When Ac3O4I (P4/mmm, No. 123) (T = 300 K) is calculated with r²SCAN, the median MFP of heat-carrying phonons is 14 nm, the median group velocity of heat-carrying phonons is 1.8 km/s and the median τ of heat-carrying phonons is 8.2 ps. We ran r²SCAN on the Al 2p level in GaAl3O6 (P-1, No. 2) (reference: aluminium, in space group 225) and found that its E_B measured from E_VBM is 72.26 eV, its XPS chemical shift is -0.44 eV, its initial-state CLS is -2.95 eV and its final-state contribution to the core-level shift is 2.51 eV. When Ga4Sb3As (P-43m, No. 215) is calculated with r²SCAN + spin-orbit coupling (remark: The undoped crystal's own electrons and holes change the coefficient by 10 μV/K or more up to 10¹⁹ per cm³ at 300 K, up to 10¹⁹ at 600 K and up to 10²⁰ at 900 K, and the second set's often at heavier doping and lower temperature too. Those values, of which some even have their sign reversed, hang on the overlap, and on giving electrons and holes the same relaxation time. r2SCAN can close a real gap. HSE06 gives these bands a gap of 0.27 eV), the undoped Seebeck coefficient at 300 K in the density-of-states scattering model is -82 μV K⁻¹, the undoped Seebeck coefficient at 600 K in the density-of-states scattering model is -77 μV K⁻¹ and the undoped Seebeck coefficient at 900 K in the density-of-states scattering model is -72 μV K⁻¹. When positive charge carriers (holes) in CsSn2Cl5 (I4/mcm, No. 140) is calculated with r²SCAN + spin-orbit coupling, the S (600 K, doping 1e+18 cm⁻³) is 756 μV K⁻¹, the S (600 K, doping 1e+19 cm⁻³) is 557 μV K⁻¹, the S (600 K, doping 1e+20 cm⁻³) is 359 μV K⁻¹ and the S (600 K, doping 1e+21 cm⁻³) is 164 μV K⁻¹. When Sr3PtO6 (R-3, No. 148) is calculated with r²SCAN, the √⟨u²⟩ per Cartesian component for Sr at 298 K is 0.089 Å, the √⟨u²⟩ per Cartesian component for Pt at 298 K is 0.068 Å and the √⟨u²⟩ per Cartesian component for O at 298 K is 0.096 Å. When positive charge carriers (holes) in dolomite-type barium titanium borate is calculated with r²SCAN + spin-orbit coupling, the S (600 K, doping 1e+18 cm⁻³) is 725 μV K⁻¹, the S (600 K, doping 1e+19 cm⁻³) is 527 μV K⁻¹, the S (600 K, doping 1e+20 cm⁻³) is 330 μV K⁻¹ and the S (600 K, doping 1e+21 cm⁻³) is 143 μV K⁻¹. When BaLaAuSeS2 (Cmcm, No. 63) is calculated with r²SCAN + spin-orbit coupling, the thermopower S (undoped, T = 900 K) is -358 μV K⁻¹. We ran HSE06 + spin-orbit coupling on holes in Sn3S4 (R-3m) and found that its S (900 K, doping 1e+18 cm⁻³) is 7 μV K⁻¹, its S (900 K, doping 1e+19 cm⁻³) is 7 μV K⁻¹, its S (900 K, doping 1e+20 cm⁻³) is 8 μV K⁻¹ and its S (900 K, doping 1e+21 cm⁻³) is 16 μV K⁻¹. We ran r²SCAN on MgBeSi2P4 (I-4, No. 82) and found that its powder d_eff is 29.3 pm/V, its maximum SHG coefficient d for parallel pump and harmonic polarizations is 40.0 pm/V and its Miller's rule coefficient Δ is 0.074 pm/V. We ran HSE06 + spin-orbit coupling on WMo2Se2S4 (P3m1, No. 156) and found that its a-axis Seebeck coefficient α_a (undoped, T = 600 K) is -295 μV K⁻¹ and its a-axis Seebeck coefficient α_a (undoped, T = 900 K) is -207 μV K⁻¹. We ran r²SCAN on PbZrO4 (I41md, No. 109) and found that its n (E ⊥ c) is 2.292 and its index of refraction for c-polarized light is 2.426. When CaAl2Sb2O7 (R32, No. 155) is calculated with r²SCAN, the upper limit of the phonon spectrum is 992 cm-1, the highest Γ-point LO phonon wavenumber is 992 cm-1, the DOS-weighted average phonon frequency ω_av is 386 cm-1, the Θ_D from the first moment of the phonon DOS is 741 K, the max. phononic bandgap width is 147 cm-1 and the energy of zero-point lattice vibrations is 71.8 meV atom⁻¹. When stillwellite-type barium borophosphate is calculated with r²SCAN, the main Raman peak position is 1100 cm-1, the integrated intensity of the strongest Raman line as a percentage of the total is 15, the scattering efficiency of the strongest Raman-active phonon is 18 ×10⁻⁹ per cm per sr, the total Raman efficiency S_tot is 120 ×10⁻⁹ per cm per sr and the orientationally averaged clamped-ion permittivity is 2.76. We ran r²SCAN+rVV10 on Cs2Ag2ThSe4 (C2/m, No. 12) and found that its phonon free energy F_ph(50 K) is 17 meV atom⁻¹, its phonon free energy F_ph(100 K) is 9 meV atom⁻¹, its phonon free energy F_ph(200 K) is -22 meV atom⁻¹, its phonon free energy F_ph(298 K) is -65 meV atom⁻¹, its phonon free energy F_ph(600 K) is -241 meV atom⁻¹ and its phonon free energy F_ph(1000 K) is -534 meV atom⁻¹. We ran r²SCAN on Ca2MoO5 (C2) (at 300 K) and found that its median MFP of heat-carrying phonons is 27 nm, its median group velocity of heat-carrying phonons is 3.0 km/s and its median τ of heat-carrying phonons is 7.9 ps. We ran r²SCAN on SrAu3Ge (P4/nmm, No. 129) and found that its superconducting gap parameter Δ is 0.74 meV, its relative width of the superconducting gap distribution is 29 %, its λ_L is 57 nm, its coherence length is 90 nm, its electronic specific heat coefficient γ including electron-phonon enhancement is 12 mJ/(K² mol of formula units) and its sum of the spin-up and spin-down DOS at the Fermi energy is 0.43 per eV per atom.